Within binary-encounter-Bethe (BEB) theory on G0W0 levels//ωB97X-D3(BJ), gaseous SnClBr (name: bromochlorotin) (remark: not checked against measurements) is found to have a total electron-impact ionization cross section at 70 eV of 12.2 Å², a total electron-impact ionization cross section at 100 eV of 11.2 Å², a total electron-impact ionization cross section at 200 eV of 8.23 Å², a total electron-impact ionization cross section at 500 eV of 4.53 Å² and a total electron-impact ionization cross section at 1000 eV of 2.68 Å². gaseous AlH(NCO) (name: hydrido(isocyanato)aluminium) was studied in binary-encounter-Bethe (BEB) theory on G0W0 levels//ωB97X-D3(BJ) (remark: not checked against measurements), where its total electron-impact ionization cross section at 70 eV equals 8.22 Å², its total electron-impact ionization cross section at 100 eV equals 7.99 Å², its total electron-impact ionization cross section at 200 eV equals 6.37 Å², its total electron-impact ionization cross section at 500 eV equals 3.77 Å² and its total electron-impact ionization cross section at 1000 eV equals 2.30 Å². Within binary-encounter-Bethe (BEB) theory on G0W0 levels//ωB97X-D3(BJ), gaseous Ti(SiH3)Cl3 (name: trichloro(silyl)titanium) (remark: not checked against measurements) is found to have a total electron-impact ionization cross section at 70 eV of 18.2 Å², a total electron-impact ionization cross section at 100 eV of 17.3 Å², a total electron-impact ionization cross section at 200 eV of 13.3 Å², a total electron-impact ionization cross section at 500 eV of 7.65 Å² and a total electron-impact ionization cross section at 1000 eV of 4.59 Å². Within binary-encounter-Bethe (BEB) theory on G0W0 levels//ωB97X-D3(BJ), gaseous SeCl3 (name: selenium trichloride) (remark: not checked against measurements) is found to have a total electron-impact ionization cross section at 70 eV of 14.6 Å², a total electron-impact ionization cross section at 100 eV of 13.8 Å², a total electron-impact ionization cross section at 200 eV of 10.5 Å², a total electron-impact ionization cross section at 500 eV of 5.91 Å² and a total electron-impact ionization cross section at 1000 eV of 3.52 Å². Within binary-encounter-Bethe (BEB) theory on G0W0 levels//ωB97X-D3(BJ), gaseous SnOI (name: iodooxotin) (remark: not checked against measurements) is found to have a total electron-impact ionization cross section at 70 eV of 11.0 Å², a total electron-impact ionization cross section at 100 eV of 10.3 Å², a total electron-impact ionization cross section at 200 eV of 7.66 Å², a total electron-impact ionization cross section at 500 eV of 4.31 Å² and a total electron-impact ionization cross section at 1000 eV of 2.56 Å². Within binary-encounter-Bethe (BEB) theory on G0W0 levels//ωB97X-D3(BJ), gaseous BCl(NEtMe) (name: chloro(ethylmethylamido)boron) (remark: not checked against measurements) is found to have a total electron-impact ionization cross section at 70 eV of 16.4 Å², a total electron-impact ionization cross section at 100 eV of 15.8 Å², a total electron-impact ionization cross section at 200 eV of 12.4 Å², a total electron-impact ionization cross section at 500 eV of 7.20 Å² and a total electron-impact ionization cross section at 1000 eV of 4.35 Å². Within binary-encounter-Bethe (BEB) theory on G0W0 levels//ωB97X-D3(BJ), gaseous YCl2(NiPr2) (name: dichloro(diisopropylamido)yttrium) (remark: not checked against measurements) is found to have a total electron-impact ionization cross section at 70 eV of 31.2 Å², a total electron-impact ionization cross section at 100 eV of 30.0 Å², a total electron-impact ionization cross section at 200 eV of 23.5 Å², a total electron-impact ionization cross section at 500 eV of 13.6 Å² and a total electron-impact ionization cross section at 1000 eV of 8.19 Å². gaseous Se(OH)(OtBu) (name: (tert-butoxo)(hydroxo)selenium) was studied in binary-encounter-Bethe (BEB) theory on G0W0 levels//ωB97X-D3(BJ) (remark: not checked against measurements), where its total electron-impact ionization cross section at 70 eV equals 19.4 Å², its total electron-impact ionization cross section at 100 eV equals 19.0 Å², its total electron-impact ionization cross section at 200 eV equals 15.2 Å², its total electron-impact ionization cross section at 500 eV equals 8.94 Å² and its total electron-impact ionization cross section at 1000 eV equals 5.42 Å². gaseous SnFI (name: fluoroiodotin) was studied in binary-encounter-Bethe (BEB) theory on G0W0 levels//ωB97X-D3(BJ) (remark: not checked against measurements), where its total electron-impact ionization cross section at 70 eV equals 10.4 Å², its total electron-impact ionization cross section at 100 eV equals 9.78 Å², its total electron-impact ionization cross section at 200 eV equals 7.42 Å², its total electron-impact ionization cross section at 500 eV equals 4.23 Å² and its total electron-impact ionization cross section at 1000 eV equals 2.54 Å². gaseous WCl2Br2 (name: dibromodichlorotungsten) was studied in binary-encounter-Bethe (BEB) theory on G0W0 levels//ωB97X-D3(BJ) (remark: not checked against measurements), where its total electron-impact ionization cross section at 70 eV equals 20.4 Å², its total electron-impact ionization cross section at 100 eV equals 19.2 Å², its total electron-impact ionization cross section at 200 eV equals 14.7 Å², its total electron-impact ionization cross section at 500 eV equals 8.33 Å² and its total electron-impact ionization cross section at 1000 eV equals 4.98 Å². Within binary-encounter-Bethe (BEB) theory on G0W0 levels//ωB97X-D3(BJ), gaseous Ge(hmds)2 (name: bis(bis(trimethylsilyl)amido)germanium) (remark: not checked against measurements) is found to have a total electron-impact ionization cross section at 70 eV of 61.3 Å², a total electron-impact ionization cross section at 100 eV of 58.5 Å², a total electron-impact ionization cross section at 200 eV of 45.0 Å², a total electron-impact ionization cross section at 500 eV of 25.7 Å² and a total electron-impact ionization cross section at 1000 eV of 15.4 Å². Within binary-encounter-Bethe (BEB) theory on G0W0 levels//ωB97X-D3(BJ), gaseous SiCpF3 (name: (cyclopentadienyl)trifluorosilane) (remark: not checked against measurements) is found to have a total electron-impact ionization cross section at 70 eV of 16.6 Å², a total electron-impact ionization cross section at 100 eV of 16.7 Å², a total electron-impact ionization cross section at 200 eV of 13.9 Å², a total electron-impact ionization cross section at 500 eV of 8.56 Å² and a total electron-impact ionization cross section at 1000 eV of 5.29 Å². Within binary-encounter-Bethe (BEB) theory on G0W0 levels//ωB97X-D3(BJ), gaseous Ga(OSiH3) (name: (siloxo)gallium) (remark: not checked against measurements) is found to have a total electron-impact ionization cross section at 70 eV of 9.19 Å², a total electron-impact ionization cross section at 100 eV of 8.94 Å², a total electron-impact ionization cross section at 200 eV of 7.25 Å², a total electron-impact ionization cross section at 500 eV of 4.47 Å² and a total electron-impact ionization cross section at 1000 eV of 2.81 Å². Within binary-encounter-Bethe (BEB) theory on G0W0 levels//ωB97X-D3(BJ), gaseous NiF(acac) (name: (acetylacetonato)fluoronickel) (remark: not checked against measurements) is found to have a total electron-impact ionization cross section at 70 eV of 18.5 Å², a total electron-impact ionization cross section at 100 eV of 19.0 Å², a total electron-impact ionization cross section at 200 eV of 16.5 Å², a total electron-impact ionization cross section at 500 eV of 10.6 Å² and a total electron-impact ionization cross section at 1000 eV of 6.67 Å². gaseous V(iPr)Cl3 (name: trichloro(isopropyl)vanadium) was studied in binary-encounter-Bethe (BEB) theory on G0W0 levels//ωB97X-D3(BJ) (remark: not checked against measurements), where its total electron-impact ionization cross section at 70 eV equals 22.4 Å², its total electron-impact ionization cross section at 100 eV equals 21.8 Å², its total electron-impact ionization cross section at 200 eV equals 17.2 Å², its total electron-impact ionization cross section at 500 eV equals 10.0 Å² and its total electron-impact ionization cross section at 1000 eV equals 6.07 Å².